Calculated properties

Q: What does PBEsol give for GeLaPt2Si (010) [Pmm2, #25] (15.1 Å film)?
A: The E_vac − E_F is 4.1 eV.

Task: estimate the PBE+D3(BJ) result for a neutral Li interstitial (Li_i) in NbS2Se2W [P3m1, #156] (24-atom cell).
Answer: maximum host-atom displacement 0.081 Å

Q: What does rev-vdW-DF2 give for a Cr substitutional on Mo (Cr_Mo) (next to 6 Se) in ordered MoS0.5Se1.5 [P3m1, #156] (12.5% Cr) (remark: doubtful)?
A: The computed largest gap near E_F is 0.708 eV and the computed HOMO-LUMO gap is 0.708 eV.

Task: estimate the PBEsol result for a Te substitutional on Cl (Te_Cl) in antiperovskite lithium oxychloride (1 in 8).
Answer: computed largest gap near E_F 3.794 eV and computed HOMO-LUMO gap 0.000 eV

Q: What does PBE give for a (100)-cut slab of cobalt monogermanide (CoGe) (about 11 Å thick, with Pt for the outermost Co)?
A: The mean density of states in a window of roughly ±0.2 eV centred on E_F is 0.533 states/eV per atom.

Q: What does HSE03 give for a 2D sheet of zirconium diselenide (ZrSe2)?
A: The computed band-gap energy is 0.9 eV.

Task: estimate the PBE result for AlCdInO4 [R3m, #160].
Answer: elastic tensor component C13 118.0 GPa, elastic tensor component C33 270.6 GPa, elastic tensor component C44 25.36 GPa, ν_VRH 0.381, longitudinal sound speed in the polycrystalline material 5.823 km/s and polycrystalline transverse sound velocity 2.552 km/s

Q: What does PW91 give for WC-type tantalum nitride?
A: The computed band-gap energy is 0.0 eV.
Experimentally, TaN (ε, hexagonal B35) has a band gap of 0 eV (a metal, no gap).

Task: estimate the r2SCAN result for a neutral Si vacancy (V_Si) in willemite-II silicon nitride (28-atom cell).
Answer: net spin magnetisation per cell 4 μ_B

Q: What does PBEsol give for As3Ga2In4P3 [Cm, #8]?
A: The crystallographic density D_x is 5.104 g/cm3, the mean nearest-neighbor separation is 2.478 Å, the lattice parameter a is 13.63 Å, the b-axis lattice constant is 4.125 Å, the cell length c is 11.72 Å and the conventional-cell β is 115.1 °.

Q: What does PBEsol give for a Fe substitutional on Co (Fe_Co) in CoPtSi4 [P4/mmm, #123] (1 in 4)?
A: The lattice parameter a is 3.818 Å, the cell length c is 5.794 Å, the avg. dopant–NN distance (8 neighbors) is 2.300 Å and the ΔV_atom/V_atom is 0.072 %.

Task: estimate the LDA result for BCu2GaSe4 (100) [I-4, #82] (10.7 Å film).
Answer: surface formation energy 1.1 J/m2

Q: What does PBE give for a Hf substitutional on Ti (Hf_Ti) (site 1 of 2) in C3Si2Ti [P3m1, #156] (1 in 8) (remark: doubtful: it includes the strain energy of another functional's geometry)?
A: The ΔE_sub is 0.4 eV.

Q: What does PBE give for AlGeRu2 [P4/mmm, #123]?
A: The modulus of rigidity (Hill average) is 99.88 GPa, the isotropic Young's modulus in the Voigt–Reuss–Hill (VRH) scheme is 259.1 GPa, the excess enthalpy over a mechanical mixture of Pm-3m RuGe and Pm-3m RuAl is -31.51 meV per atom, the ν_VRH is 0.297, the longitudinal sound speed in the polycrystalline material is 6.129 km/s and the polycrystalline transverse sound velocity is 3.294 km/s.

Q: What does PBE give for the (11-20) surface of MgSnSTe [R3m] (10.1 Å film)?
A: The electron affinity is 3.8 eV.

Task: estimate the PBE result for Al3Ga2InN6 [Pm, #6].
Answer: crystallographic density D_x 4.904 g/cm3, mean nearest-neighbor separation 1.934 Å, lattice parameter a 5.581 Å, b-axis lattice constant 3.220 Å, cell length c 7.900 Å and conventional-cell β 90.12 °